Within r2SCAN+U, CrTi23O48 (P1) is found to have an E_form of -3.2 eV per atom.

Within the study of adsorption in the RPA (on RPBE's orbitals and r2SCAN's structures), the (110) surface of AgCu2TaSe4 (P-42m) (sites: 1) is found to have a CO adsorption energy (RPA) of -1.21 eV.

Within r2SCAN, La4C9 (R3c) is found to have a mass per unit volume of 5.40 g/cm³, an energy relative to competing phases of 13 meV/atom and a cohesive energy (E_coh) of 6.77 eV per atom.

YSb3O6 (R-3) was studied in HSE06, where its calculated smallest direct band-gap energy Eg,dir equals 3.80 eV, its calculated Eg^SOC equals 3.67 eV, its mass per unit volume equals 5.48 g/cm³ and its energy relative to competing phases equals 123 meV/atom.